Formula & Symmetry & System & Method & Remark & Surface formation energy [J/m^2] \\
\hline
Mo2NiW3 (010) surface & Amm2 & 4.8 Å thick film & GGA-PBEsol & - & 3.47 \\
Ca4Mg3 (11-20) surface & R-3 & 14.9 Å thick film & BEEF-vdW & doubtful: it includes the strain energy of another functional's geometry & 0.64 \\
CsCl-type NpAs & Pm-3m & (110) surface, 9.7 Å film & GGA-PBEsol & - & 1.10 \\
HfP2Sc (10-10) surface & R-3m & 10.6 Å thick film & r²SCAN & - & 2.12 \\
Ca5Au4Ge & P4/mmm & (110) surface, 10.0 Å film & r²SCAN & - & 0.70 \\
InNbTi2 (110) surface & P4/mmm & 7.1 Å thick film & HSE06 & doubtful: it includes the strain energy of another functional's geometry & 1.93 \\
FLuO3Se (100) surface & P21/m & 8.5 Å thick film & GGA-PBEsol & - & 0.45 \\
Au2Ba2Sn (010) surface & Immm & 9.6 Å thick film & HSE06 & doubtful: it includes the strain energy of another functional's geometry & 0.45 \\
AgIn4Mg5 (110) surface & P4/mmm & 6.9 Å thick film & GGA-PBEsol & - & 0.74 \\
GeHfNi (11-20) surface & P63mc & 8.1 Å thick film & TM & doubtful: it includes the strain energy of another functional's geometry & 2.56 \\
AgIr2Mg6 (11-20) surface & P-3m1 & 4.5 Å thick film & LDA & doubtful: it includes the strain energy of another functional's geometry & 1.18 \\
CoRu2 (11-20) surface & P-6m2 & 4.0 Å thick film & r2SCAN+rVV10 & doubtful: it includes the strain energy of another functional's geometry & 3.24 \\
CaPd2GaGe & P4/nmm & (100) surface, 8.3 Å film & PET-OMAD-S (machine-learned potential) & - & 0.99 \\
KMnSb (100) surface & P4/nmm & 11.4 Å thick film & GGA-PBEsol & not the ground state & 0.48 \\
In3AlAs4 & P3m1 & (11-20) surface, 4.2 Å film & optPBE-vdW & doubtful: it includes the strain energy of another functional's geometry & 0.48 \\
TiMo8 & I4/mmm & (110) surface, 13.3 Å film & r²SCAN & - & 2.99 \\